First-principles data

MoO adsorbed on Mo(111) | rev-vdW-DF2 (remark: this method missed its lab check) | reaction energy of formation from solid molybdenum, gaseous H2O and gaseous H2 -1.32 eV
interstitial O in amorphous In-Ga oxide (In:Ga = 3:1), at a site where it rests at charge 0 as a peroxide ion, with O bonded to In at 2.11 Å, In at 2.13 Å, and O bonded to In at 2.12 Å, Ga at 2.14 Å, Fermi level at the conduction band minimum, against ½O2 | DD-PBE0 (remark: a learned potential made the glass; not checked against measurements, and a related check on crystals missed; one site in one model) | E^f (q = -2) -0.82 eV
adsorbed C2 on Rh(211) | RPBE//rev-vdW-DF2 (remark: the same calculation in rev-vdW-DF2 missed its lab check) | E_f (vs. CH4(g), H2(g)) 3.19 eV
Co(acac) adsorbed on Si-terminated CoSi2(111), acac: acetylacetonate | rev-vdW-DF2 (remark: this method missed its lab check) | formation energy ΔE_f with respect to solid cobalt and gaseous CH4, H2O and H2 4.15 eV
CCCC adsorbed on Ru(10-11) | RPBE//rev-vdW-DF2 (remark: the same calculation in rev-vdW-DF2 missed its lab check) | E_f (vs. CH4(g), H2(g)) 6.68 eV
SiH2* on Si-terminated TiSi2(021) (C49 phase, cell with a < c < b) | RPBE//rev-vdW-DF2 (remark: the same calculation in rev-vdW-DF2 missed its lab check) | E_f (vs. SiH4(g), H2(g)) -0.12 eV
amorphous InGaZnO4 with one O atom replaced by F, O position with an original first shell of Ga at 1.86 Å, Zn at 1.97 Å and In at 2.21 Å, E_C − E_F = 0, w.r.t. ½F2 and ½O2 | HISS (remark: a learned potential made the glass; not checked against measurements; one site in one model; includes a lasting rearrangement of the glass) | E^f (q = -1) 0.99 eV
adsorbed CCCC on Ir(111) | rev-vdW-DF2 (remark: this method missed its lab check) | E_f (vs. CH4(g), H2(g)) 7.34 eV
atomic H adsorbed on Ru/Si-terminated CsCl-type RuSi(110) | rev-vdW-DF2 (remark: this method missed its lab check) | formation energy referenced to gas-phase H2 -0.22 eV
Cl_O in amorphous In-Zn oxide (In:Zn = 1:1), O site with In nearest neighbors at 2.08, 2.09, 2.26 and 2.33 Å before doping, E_C − E_F = 0, energies referred to ½Cl2 and ½O2 | HSE06 (relaxed in HSE06) (remark: a learned potential made the glass; not checked against measurements; one site in one model; includes a lasting rearrangement of the glass) | E^f (q = +1) 1.50 eV
interstitial oxygen in amorphous indium gallium zinc oxide (In:Ga:Zn = 1:4:1), at a site where it rests at charge 0 as a peroxide ion, with O bonded to In at 2.17 Å, In at 2.23 Å, and O bonded to Ga at 1.93 Å, Ga at 2.02 Å, Fermi level at the conduction band minimum, against ½O2 | HISS (remark: a learned potential made the glass; not checked against measurements, and a related check on crystals missed; one site in one model) | E^f (q = 0) 0.87 eV | E^f (q = -2) -2.22 eV
an O vacancy near the interface of amorphous SiO2 on amorphous InGaZnO4 (model 2), 4.2 Å into the amorphous InGaZnO4 from interface 1, at a site bonded to 3 Ga, Fermi level at the VBM of amorphous InGaZnO4, against O2 molecules | DFT-HSE06 (remark: one site in one model; not checked against measurements) | defect formation energy E_f for q = +1 2.29 eV | defect formation energy E_f for q = 0 4.47 eV
interstitial oxygen in amorphous indium gallium zinc oxide (In:Ga:Zn = 1:3:6), at a site where it rests at charge 0 as a peroxide ion, with O bonded to Ga at 1.95 Å, Zn at 2.00 Å, Zn at 2.23 Å, and O bonded to In at 2.31 Å, In at 2.36 Å, Fermi level at the conduction band minimum, against ½O2 | HISS (remark: a learned potential made the glass; not checked against measurements, and a related check on crystals missed; one site in one model) | E^f (q = 0) 1.16 eV
substitutional fluorine impurity (F_O) in amorphous In-Ga-Zn-O of composition In:Ga:Zn = 2:2:1, at an O site with original In–O bond lengths of 2.05, 2.07 and 2.14 Å, E_F at the CBM, referenced to ½F2 and ½O2 | DFT-HSE06 (remark: a learned potential made the glass; not checked against measurements; one site in one model; includes a lasting rearrangement of the glass) | E^f (q = -1) 0.68 eV
near-interfacial O_i defect in an a-HfO2/a-InGaZnO4 stack, 0.5 Å into the amorphous HfO2 from interface 1, bonded to 1 Hf + 1 O + 1 Zn at charge 0, bonded to 1 Hf + 1 In + 1 Zn at charge -2, Fermi level at the VBM of amorphous InGaZnO4, against O2 molecules | HISS (remark: one site in one model; includes a wider rearrangement of the stack; not converged with the cell's size; its depth differs with its charge; not checked against measurements) | defect formation energy E_f for q = -2 5.21 eV
interstitial O in amorphous In-Zn oxide (In:Zn = 5:1), at a site where it rests at charge 0 as a peroxide ion, with O bonded to In at 2.19 Å, In at 2.20 Å, In at 2.64 Å, and O bonded to In at 2.13 Å, In at 2.29 Å, Fermi level at the conduction band minimum, against ½O2 | HSE06 (relaxed in HSE06) (remark: a learned potential made the glass; not checked against measurements, and a related check on crystals missed; one site in one model; includes a lasting rearrangement of the glass) | E^f (q = 0) 0.75 eV